DFT results

According to PET-OMat-S (machine-learned potential), HgCaBaP₂ [Cmc2₁] has a wavenumber of the lowest-lying optical phonon at the Brillouin zone centre (negative if imaginary) of 49.02 1/cm.

According to MACE-MPA-0 (machine-learned potential), AlAgBa₂ [R3m] has a wavenumber of the lowest-lying optical phonon at the Brillouin zone centre (negative if imaginary) of 56.90 1/cm.

According to PET-OMAD-S (machine-learned potential), Ru₅Rh₃ [I4̄m2] has a wavenumber of the lowest-lying optical phonon at the Brillouin zone centre (negative if imaginary) of 134.4 1/cm.

At the MACE-MPA-0+D3(BJ) (machine-learned potential) level, ZnBa₂B₂O₆ [R3̄m] shows a wavenumber of the lowest-lying optical phonon at the Brillouin zone centre (negative if imaginary) of 36.32 1/cm.

According to PET-MAD-S 1.6 (machine-learned potential), Al₃In₂As₃P₂ [Imm2] has a wavenumber of the lowest-lying optical phonon at the Brillouin zone centre (negative if imaginary) of 58.00 1/cm.

At the DFT (PBEsol) level, Ru₂ReSb [I4/mmm] shows a wavenumber of the lowest-lying optical phonon at the Brillouin zone centre (negative if imaginary) of 54.15 1/cm.

At the PET-OMat-S (machine-learned potential) level, Pd5Ni [C2/m] shows a wavenumber of the lowest-lying optical phonon at the Brillouin zone centre (negative if imaginary) of 88.08 1/cm.

According to PET-MAD-S 1.6 (machine-learned potential), Ga₂Au₂ZrMg₂ [R3̄m] has a wavenumber of the lowest-lying optical phonon at the Brillouin zone centre (negative if imaginary) of 72.76 1/cm.

According to DFT (PBEsol), Li₄NCl [R3̄m] (under biaxial strain of +1.5% in the (101̄0) plane) has a wavenumber of the lowest-lying optical phonon at the Brillouin zone centre (negative if imaginary) of 128.5 1/cm, an orientationally averaged electronic relative permittivity εr,∞ of 4.098 and a long-wavelength index of refraction (isotropic average) of 2.024.

According to PET-OMat-S (machine-learned potential), Cd₆S₅Se [P31m] has a wavenumber of the lowest-lying optical phonon at the Brillouin zone centre (negative if imaginary) of 41.83 1/cm.

According to PET-OMAD-S+D3(BJ) (machine-learned potential), C₁₀H₉NO₂ [P2₁] (under an applied pressure of 1 GPa) has a wavenumber of the lowest-lying optical phonon at the Brillouin zone centre (negative if imaginary) of 38.55 1/cm.

At the SevenNet-0 (machine-learned potential) level, GaKOSe [Pmm2] shows a wavenumber of the lowest-lying optical phonon at the Brillouin zone centre (negative if imaginary) of 50.44 1/cm.

According to PET-MAD-S 1.6+D3(BJ) (machine-learned potential), HgMgLi₂F₆ [P4/mmm] has a wavenumber of the lowest-lying optical phonon at the Brillouin zone centre (negative if imaginary) of -265.7 1/cm.

According to r2SCAN meta-GGA, SnPdU [P6/mmm] has a wavenumber of the lowest-lying optical phonon at the Brillouin zone centre (negative if imaginary) of 75.87 1/cm.

At the HSE06 hybrid DFT level, SnPtZn [F4̄3m] shows a wavenumber of the lowest-lying optical phonon at the Brillouin zone centre (negative if imaginary) of 139.8 1/cm.

At the MACE-MPA-0 (machine-learned potential) level, Ga₂In₃P₅ [I4̄m2] shows a wavenumber of the lowest-lying optical phonon at the Brillouin zone centre (negative if imaginary) of 57.97 1/cm.

According to DFT (PBEsol), AlAuTi₂ [I4/mmm] has a wavenumber of the lowest-lying optical phonon at the Brillouin zone centre (negative if imaginary) of 138.8 1/cm.

At the r2SCAN meta-GGA level, TiFe4Ir [F-43m] (remark: doubtful) shows a wavenumber of the lowest-lying optical phonon at the Brillouin zone centre (negative if imaginary) of 113.7 1/cm.

According to PET-MAD-S 1.6 (machine-learned potential), SnScN [P6̄m2] has a wavenumber of the lowest-lying optical phonon at the Brillouin zone centre (negative if imaginary) of -87.39 1/cm.

At the DFT (PBEsol) level, CsPO₂ [P3₁21] shows a wavenumber of the lowest-lying optical phonon at the Brillouin zone centre (negative if imaginary) of 33.70 1/cm, an orientationally averaged electronic relative permittivity εr,∞ of 3.044, a long-wavelength index of refraction (isotropic average) of 1.745 and a ne − no of 0.037.

According to MACE-MPA-0 (machine-learned potential), Zn₄Mg₄S₇Se [P3m1] has a wavenumber of the lowest-lying optical phonon at the Brillouin zone centre (negative if imaginary) of 24.99 1/cm.

According to DFT (PBEsol), Rh₂ScLuTe₂ [P4̄m2] has a wavenumber of the lowest-lying optical phonon at the Brillouin zone centre (negative if imaginary) of 109.1 1/cm.

According to SOGGA, CuCoRuTa [Pmmm] has a wavenumber of the lowest-lying optical phonon at the Brillouin zone centre (negative if imaginary) of 150.8 1/cm.

At the HSE06 hybrid DFT level, NbCu2 [P6/mmm] shows a wavenumber of the lowest-lying optical phonon at the Brillouin zone centre (negative if imaginary) of 106.4 1/cm.

At the r2SCAN meta-GGA level, a sheet of AmOBr (remark: doubtful) shows a wavenumber of the lowest-lying optical phonon at the Brillouin zone centre (negative if imaginary) of 63.51 1/cm.

At the MACE-MPA-0 (machine-learned potential) level, C15 PuNi2 [Fd-3m] shows a wavenumber of the lowest-lying optical phonon at the Brillouin zone centre (negative if imaginary) of 88.48 1/cm.

At the HSE06+D3(BJ) level, C₆H₁₀N₂₂O₄ [P1̄] shows a wavenumber of the lowest-lying optical phonon at the Brillouin zone centre (negative if imaginary) of 43.08 1/cm.

According to DFT (PBEsol), Zn₃SeTe₂ [I4̄m2] has a wavenumber of the lowest-lying optical phonon at the Brillouin zone centre (negative if imaginary) of 54.11 1/cm.

According to EAM (force field), Cu₃Au₂ [R3̄m] has a wavenumber of the lowest-lying optical phonon at the Brillouin zone centre (negative if imaginary) of 35.73 1/cm.

According to EAM (force field), Ag₇Ni [I4/mmm] has a wavenumber of the lowest-lying optical phonon at the Brillouin zone centre (negative if imaginary) of 81.30 1/cm.

According to DFT (PBEsol), CuCoVNb₅ [Pmm2] has a wavenumber of the lowest-lying optical phonon at the Brillouin zone centre (negative if imaginary) of 117.3 1/cm.

According to MACE-MPA-0 (machine-learned potential), Pb2FeBiO6 [Fm-3m] has a wavenumber of the lowest-lying optical phonon at the Brillouin zone centre (negative if imaginary) of -189.5 1/cm.